First-principles data

[DD-r²SCAN] m-hafnium oxide, magnesium substituting for hafnium paired with sulfur substituting for oxygen, charge-state-specific ground-state geometry (remark: not checked against measurements): charge-state -2 relaxation volume, Fermi level pinned to the valence band edge = 7.9 Å3, trace of the relaxation volume tensor for q = -2, EF at the CBM = 5.4 Å3, dE_f/dε_∥ ((001) biaxial strain, tension positive, charge state -2, EF = E_VBM) = -264 meV/%, first derivative of the defect formation energy with respect to tensile strain, [100] uniaxial stress, q = -2, Fermi level pinned at the top of the valence band = -108 meV/%